Cu3NbTe2S2 (space group Cmm2) by DFT-r2SCAN → theoretical density 5.33 g cm⁻³, energy above the convex hull of competing phases 15 meV/atom, cohesive energy per atom 4.11 eV per atom
GeSi2S6 (space group I-42d) by r2SCAN+rVV10 → theoretical density 2.67 g cm⁻³, energy above the convex hull of competing phases 3 meV/atom, cohesive energy per atom 4.21 eV per atom
Nb5Te2 (space group I4/mmm) by rev-vdW-DF2 → theoretical density 8.15 g cm⁻³, energy above the convex hull of competing phases 21 meV/atom, Fermi-level density of states 0.96 per eV per atom
PdAu6 (space group R-3m) by DFT-r2SCAN → theoretical density 17.73 g cm⁻³, energy above the convex hull of competing phases 25 meV/atom, cohesive energy per atom 3.52 eV per atom, Fermi-level density of states 0.28 per eV per atom
CdIn2SiAs4 (space group I-42m) by r2SCAN+rVV10 → theoretical density 5.38 g cm⁻³, energy above the convex hull of competing phases 4 meV/atom, cohesive energy per atom 3.23 eV per atom
Ga14AlVO24 (space group P1) by DFT-r2SCAN → theoretical density 5.71 g cm⁻³, energy above the convex hull of competing phases 4 meV/atom, cohesive energy per atom 5.10 eV per atom
BaRh2Ge4S6 (space group Pbca) by DFT-r2SCAN → theoretical density 5.27 g cm⁻³, energy above the convex hull of competing phases 13 meV/atom, cohesive energy per atom 4.43 eV per atom [experiment: BaRh2Ge4S6 (orthorhombic): density 5.36 g/cm³ (calculated from X-ray cell)]
Ba2CaTeO6 (space group Fm-3m) by DFT-r2SCAN → theoretical density 6.01 g cm⁻³, energy above the convex hull of competing phases -93 meV/atom, cohesive energy per atom 5.18 eV per atom [experiment: density 6.04 g/cm³ (perovskite-type, X-ray density)]
Y2Co15Ga2 (space group R-3m) by DFT-r2SCAN → theoretical density 8.15 g cm⁻³, energy above the convex hull of competing phases 71 meV/atom, cohesive energy per atom 4.55 eV per atom, Fermi-level density of states 0.67 per eV per atom
Zr5CN4 (space group R-3m) by DFT-r2SCAN → theoretical density 7.09 g cm⁻³, energy above the convex hull of competing phases 16 meV/atom, cohesive energy per atom 7.29 eV per atom, Fermi-level density of states 0.29 per eV per atom
Fe2CoAl (space group Immm) by DFT-r2SCAN → theoretical density 6.94 g cm⁻³, energy above the convex hull of competing phases 51 meV/atom, cohesive energy per atom 4.65 eV per atom, Fermi-level density of states 0.57 per eV per atom
ThOs2Ge2 (space group I4/mmm) by DFT-r2SCAN → theoretical density 13.67 g cm⁻³, energy above the convex hull of competing phases 12 meV/atom, cohesive energy per atom 6.44 eV per atom, Fermi-level density of states 0.49 per eV per atom
Li2ZnGeO4 (space group Pc) by r2SCAN+rVV10 → theoretical density 4.19 g cm⁻³, energy above the convex hull of competing phases -14 meV/atom, cohesive energy per atom 4.60 eV per atom
Sn3S4 (space group P21/c) by r2SCAN+rVV10 → theoretical density 4.75 g cm⁻³, energy above the convex hull of competing phases 120 meV/atom, cohesive energy per atom 3.65 eV per atom
PdGa (space group P213) by DFT-r2SCAN → theoretical density 9.89 g cm⁻³, energy above the convex hull of competing phases -75 meV/atom, cohesive energy per atom 4.12 eV per atom, Fermi-level density of states 0.26 per eV per atom
In3GaAl8P12 (space group P1) by DFT-r2SCAN → theoretical density 3.20 g cm⁻³, energy above the convex hull of competing phases 6 meV/atom, cohesive energy per atom 3.94 eV per atom
Y6Bi17CoO36 (space group P1) by DFT-r2SCAN → theoretical density 7.59 g cm⁻³, energy above the convex hull of competing phases 95 meV/atom, cohesive energy per atom 4.70 eV per atom
Sb4As2Se3 (space group P-3m1) by rev-vdW-DF2 → theoretical density 6.18 g cm⁻³, energy above the convex hull of competing phases 38 meV/atom, Fermi-level density of states 0.01 per eV per atom
Sr16FeSc7W8O48 (space group P-1) by r2SCAN+U → theoretical density 6.43 g cm⁻³, energy above the convex hull of competing phases 2 meV/atom, Fermi-level density of states 0.07 per eV per atom
Sc4Sb3Te (space group P63/mmc) by r2SCAN+rVV10 → theoretical density 5.54 g cm⁻³, energy above the convex hull of competing phases 1 meV/atom, cohesive energy per atom 4.68 eV per atom, Fermi-level density of states 0.33 per eV per atom
VSi (space group Cmcm) by DFT-r2SCAN → theoretical density 5.04 g cm⁻³, energy above the convex hull of competing phases 130 meV/atom, cohesive energy per atom 5.08 eV per atom, Fermi-level density of states 0.74 per eV per atom
Ag2PbSe2 (space group P-3m1) by rev-vdW-DF2 → theoretical density 7.86 g cm⁻³, energy above the convex hull of competing phases 36 meV/atom
Hf5MnSb2 (space group I4/mcm) by DFT-r2SCAN → theoretical density 11.95 g cm⁻³, energy above the convex hull of competing phases 5 meV/atom, cohesive energy per atom 5.47 eV per atom, Fermi-level density of states 0.75 per eV per atom
TbIrSi (space group Pnma) by DFT-r2SCAN → theoretical density 11.69 g cm⁻³, energy above the convex hull of competing phases -14 meV/atom, Fermi-level density of states 0.36 per eV per atom